Simulation summary

amorphous InGaZnO4 of low density (4.75 g/cm³), O atom (bonded to 2 In, 1 Ga and 1 Zn; 3.17 Å from the defect) at an O vacancy (charge +2; the missing O was bonded to 1 In and 1 Ga; nearest metals In at 2.4 Å, Ga at 2.5 Å, In at 3.0 Å, Ga at 3.3 Å and Zn at 3.3 Å) by LAK on r2SCAN geometries (remark: such values missed their lab check; a learned potential made the glass; includes a lasting rearrangement of the glass) → electric quadrupole coupling constant C_Q of the O-17 nucleus 3.24 MHz